First-principles data

amorphous Si₃N₄ with 4.3×10¹⁴ cm⁻² NH₂ and 4.3×10¹⁴ cm⁻² NH, reaction N-H* + SiHCl3 → N-SiCl3* + H2, 1.16 nm² cell by rev-vdW-DF2//r2SCAN+rVV10 (remark: r2SCAN+rVV10 missed its lab check on barriers; its edge-sharing tetrahedra may be unusually reactive; one patch of a glass that a learned potential made; other bonds change too; the slab has a lower form) → apparent barrier (transition state vs. separated reactants) 0.07 eV
clean Ru(0001), reaction HfCl4 → HfCl3* + Cl* at a full inhibitor layer of pentanenitrile (bound by BuCN → C5H8N* + ½ H2; 2.5 per nm²), less one molecule per cell,, 1.57 nm² cell by r2SCAN+rVV10 (remark: not checked against measurements; other bonds change too) → apparent barrier (transition state vs. separated reactants) -3.45 eV, activation barrier from the adsorbed state 0.15 eV, change in transition-state energy on inhibition, inhibited minus uninhibited, most favourable site on each surface -0.63 eV, reaction energy with the products still adsorbed, referenced to the separated reactants -3.49 eV